First-principles data

Crystal & Space group & System & Method & Remark & Result \\
\hline
SrZnSn2 & P2_1/m & (010) slab, film 6.8 angstroms in thickness & HSE & - & work function Φ 4.03 eV \\
Ga3Al4As2Sb5 & P1 & neutral antimony antisite on the arsenic site (Sb_As) (site 2 of 2), pure-element reservoirs, 28-atom supercell & HSE & doubtful: it includes the strain energy of another functional's geometry & E_form 0.49 eV \\
Ta5RhPt4 & P4/mmm & - & r²SCAN & - & D(E) averaged from about 0.2 eV below to about 0.2 eV above EF 0.596 states/eV per atom \\
Ni2Ge & P6_3/mmc & aluminum at the nickel position (Al_Ni) (14-fold site), Al doping level: 4.17% & optB86b-vdW & - & D(E) averaged from about 0.4 eV below to about 0.4 eV above EF 0.538 states/eV per atom \\
Ti2TaNi & P4/mmm & (110) slab, film 4.2 angstroms in thickness & r²SCAN & - & D(E) averaged from about 0.2 eV below to about 0.2 eV above EF 1.337 states/eV per atom \\
La3YGa4 & P4/mmm & neutral missing yttrium atom (V_Y), 32-site supercell & r²SCAN & - & average outward relaxation of the first-neighbor shell around the defect -0.560 Å; maximum host-atom displacement 0.569 Å \\
BaMg2Ge2 & I4/mmm & (100) slab, film 4.6 angstroms in thickness & PET-OMat-S (machine-learned potential) & - & surface energy 0.67 J/m2 \\
Ga3B15P16O2 & P3 & far configuration & GGA-PBEsol & doubtful: the cells may differ in a second way, such as a distortion that only some of them made, so their differences needn't come from the stated change & pair binding energy (negative = bound) -0.978 eV \\